Calculated properties

DFT (PBEsol) run on perovskite-type KNbO3, (111) film, ε_∥ = 0% (biaxial), Cm, pc axes a ≤ b ≤ c, single domain at 0 K, clamped (remark: the same calculation in r2SCAN+rVV10 missed its lab check; functionals give different space groups; the cell is polar, so this may be a frozen ferroelectric's response) finished: lowest principal static permittivity = 30.6, middle principal static permittivity = 49.3, highest principal static permittivity = 59.3
r²SCAN+rVV10 with PBEsol's Born charges and ε∞ run on perovskite BaTiO3 with 1 Sc for Ti and 1 Nb for Ti in 8 formula units, lowest arrangement found, stress-free, space group Cm, pseudocubic axes a ≤ b ≤ c, single domain at 0 K and fixed strain (remark: this method missed its lab check; the cell is polar, so this may be a frozen ferroelectric's response) finished: lowest principal static permittivity = 28.8, middle principal static permittivity = 66.8, highest principal static permittivity = 82.6
DFT (PBEsol) run on perovskite BaTiO3 with 3 La for Ba and 3 Al for Ti in 8 formula units, one quasi-random cell, stress-free, space group Cm, pseudocubic axes a ≤ b ≤ c, single domain at 0 K and fixed strain (remark: the same calculation in r2SCAN+rVV10 missed its lab check; a very soft mode makes the permittivity uncertain along one axis; functionals disagree over twofold along one direction; the cell is polar, so this may be a frozen ferroelectric's response) finished: lowest principal static permittivity = 68.2, middle principal static permittivity = 302, highest principal static permittivity = 451
DFT-LDA run on In/Nb-substituted CaTiO3 in the perovskite structure (1 Ti-site In and 1 Ti-site Nb per 8 f.u.), lowest-energy configuration found, zero stress, space group P1, pseudocubic axes a ≤ b ≤ c, single-domain response at 0 K and constant strain (remark: the same calculation in r2SCAN+rVV10 missed its lab check; the cell is polar, so this may be a frozen ferroelectric's response; r2SCAN+rVV10 overestimates undoped CaTiO3's permittivity) finished: lowest principal static permittivity = 89.5, middle principal static permittivity = 152, highest principal static permittivity = 243
DFT (PBEsol) run on perovskite SrHfO3 with 1 Zn for Hf and 2 Ta for Hf in 8 formula units, lowest arrangement found, stress-free, space group P-1, pseudocubic axes a ≤ b ≤ c, single domain at 0 K and fixed strain (remark: the same calculation in r2SCAN+rVV10 missed its lab check) finished: lowest principal static permittivity = 31.3, middle principal static permittivity = 34.1, highest principal static permittivity = 40.7
DFT-LDA run on perovskite SrHfO3 with 1 Zn for Hf and 1 O vacancy in 8 formula units, lowest arrangement found, stress-free, space group P1, pseudocubic axes a ≤ b ≤ c, single domain at 0 K and fixed strain (remark: the same calculation in r2SCAN+rVV10 missed its lab check) finished: lowest principal static permittivity = 21.7, middle principal static permittivity = 25.0, highest principal static permittivity = 27.5
r²SCAN+rVV10 with PBEsol's Born charges and ε∞ run on Ba-substituted perovskite SrTiO3 (4 Ba on Sr sites per 8 formula units), one quasi-random cell, (111) film at 0% biaxial strain, space group Cc, pseudocubic axes a ≤ b ≤ c, single domain at 0 K and fixed strain (remark: this method missed its lab check; for one orientation of the dopants; the cell is polar, so this may be a frozen ferroelectric's response; omits the quantum motion that keeps real SrTiO3 non-polar) finished: lowest principal static permittivity = 60.1, middle principal static permittivity = 125, highest principal static permittivity = 144
DFT (PBEsol) run on Ruddlesden-Popper-type Sr4Hf3O10, (001) film biaxially strained by 0%, P21/c structure, indexed on the parent RP cell with a ≤ b, single domain, clamped at constant strain, 0 K (remark: not checked against measurements; the Ruddlesden-Popper cell can't hold tilts that may lower it) finished: lowest principal static permittivity = 20.2, middle principal static permittivity = 25.8, highest principal static permittivity = 33.0
r²SCAN+rVV10 with PBEsol's Born charges and ε∞ run on SrZrO3 perovskite (1 Sr_Zr + 1 O vacancy per 8 f.u.), lowest-energy configuration found, zero stress, space group P1, pseudocubic axes a ≤ b ≤ c, single-domain response at 0 K and constant strain (remark: this method missed its lab check; the cell is polar, so this may be a frozen ferroelectric's response) finished: lowest principal static permittivity = 29.2, middle principal static permittivity = 31.7, highest principal static permittivity = 35.3
DFT-LDA run on B1 MgO in which 2 Mg atoms are replaced by Nb and 6 more by Li, in 16 formula units, lowest arrangement found, stress-free, space group Fmmm, pseudocubic axes a ≤ b ≤ c, single domain at 0 K and fixed strain (remark: the same calculation in r2SCAN+rVV10 missed its lab check; r2SCAN+rVV10 misses the rise in permittivity seen in real (Be,Mg)O films) finished: lowest principal static permittivity = 13.7, middle principal static permittivity = 14.4, highest principal static permittivity = 15.6
DFT (PBEsol) run on Ruddlesden-Popper Sr5Ti4O13 supercell (2 f.u.) containing 2 La on the Sr sublattice and 2 Sc on the Ti sublattice, lowest-energy ordering found, zero-stress cell, space group P-1, in-plane axes of the ideal RP cell labeled a ≤ b, single domain at 0 K under fixed strain (remark: the same calculation in r2SCAN+rVV10 missed its lab check) finished: lowest principal static permittivity = 32.4, middle principal static permittivity = 96.8, highest principal static permittivity = 146
r²SCAN+rVV10 with PBEsol's Born charges and ε∞ run on rutile-structured TiO2 with Ti-site co-substitution of 1 Y and 1 V per 16-f.u. supercell, configuration: lowest energy found, geometry: stress-free, space group: P1, axes: ideal rutile with a ≤ b, single domain, 0 K, fixed strain (remark: this method missed its lab check; the rutile cell can't hold a distortion that may lower it; the cell is polar, so this may be a frozen ferroelectric's response; undoped rutile TiO2 comes out much too soft) finished: lowest principal static permittivity = 83.7, middle principal static permittivity = 180, highest principal static permittivity = 241